Calculated properties

Mo4 Ta4 W3 in C2/m by EAM (force field) → bulk modulus 247 GPa